{"compound": "ZrTa2C3 (zirconium tantalum carbide)", "space_group": "Immm", "system": "(010) facet, 9.1 Å film", "method": "LDA", "average DOS within approximately ±0.2 eV of the Fermi level [states/eV per atom]": 0.207}
{"compound": "Cs2ReCl6 (cesium rhenium chloride)", "space_group": "Fm-3m", "system": "Se_Cl, 1 in 24", "method": "rSCAN", "net μ_spin per cell [Bohr magnetons]": 11, "maximum local spin moment [Bohr magnetons]": 2.433}
{"compound": "In3NPAs", "space_group": "P3m1", "system": "neutral V_In (next to 1 As and 3 P), 36-atom cell, from the pure elements", "method": "PBEsol", "remark": "doubtful: it includes the strain energy of another functional's geometry", "formation enthalpy [eV]": 3.07}
{"compound": "YAlGaN3", "space_group": "Cc", "method": "PBEsol", "mean separation ⟨d⟩ between aluminum and its 4 closest neighbors [Å]": 1.892, "mean separation ⟨d⟩ between gallium and its 4 closest neighbors [Å]": 1.954}
{"compound": "1T-TaS2", "system": "sheet, 2 layers", "method": "PBE+D3(BJ)", "cleaving energy [J m⁻²]": 0.61}
{"compound": "Hf3SnSe2S6", "system": "neutral V_S (next to 2 Hf and 1 Sn) in a sheet, 36-atom cell", "method": "HSE06", "calculated max. energy gap near EF [eV]": 1.137, "calculated energy separation between the highest filled and lowest empty states [eV]": 1.137}
{"compound": "Pb2ZrTiO6 (lead zirconium titanium oxide)", "space_group": "Pmm2", "system": "P_O (next to 2 Zr), 16.7% P", "method": "PBE", "average nearest-neighbor distance at the 2-coordinate dopant site [Å]": 2.808, "change in cell volume per atom [%]": 18.81}
{"compound": "intermetallic Fe3Ni4", "space_group": "C2/m", "system": "(001) facet, 17.4 Å film", "method": "EAM (force field)", "E_surf [J m⁻²]": 1.93}
{"compound": "TiSi (titanium silicide)", "system": "(100) film, about 10 Å thick", "method": "SCAN", "E_vac − EF [eV]": 2.95}
{"compound": "PrSbTe", "space_group": "P4/nmm", "method": "PBE", "average DOS within approximately ±0.2 eV of the Fermi level [states/eV per atom]": 1.620, "spin polarisation in the vicinity of the Fermi level [%]": 87.07, "maximum local spin moment [Bohr magnetons]": 1.928}
{"compound": "chalcopyrite CdSnAs2", "space_group": "I-42d", "method": "PBEsol", "volume per atom [Å^3/atom]": 28.0}
{"compound": "InGaO3 (indium gallium oxide)", "space_group": "P63/mmc", "system": "neutral F_i, 30-atom cell", "method": "PBE", "maximum host-atom displacement [Å]": 1.649}
{"compound": "CsLi3S2", "space_group": "P-3m1", "system": "P substituting for S, 1 in 12", "method": "PBE", "net μ_spin per cell [Bohr magnetons]": 1, "maximum local spin moment [Bohr magnetons]": 0.269}
{"compound": "YAlO3 (yttrium aluminum oxide)", "space_group": "R-3c", "system": "(11-20) facet, 5.3 Å film", "method": "PBEsol", "remark": "doubtful: it includes the strain energy of another functional's geometry", "E_surf [J m⁻²]": 1.39}
{"compound": "In2TeSe", "space_group": "P63mc", "system": "sheet, 2 layers", "method": "rev-vdW-DF2", "remark": "doubtful", "IP [eV]": 5.29}
{"compound": "bcc Nb", "system": "(311) facet, 5.0 Å film", "method": "PW91", "remark": "doubtful: it includes the strain energy of another functional's geometry", "E_surf [J m⁻²]": 2.37, "observed": "Nb (Im-3m): mean surface energy = 2.1 J/m² (high temperature, printed temperature unit doubtful)"}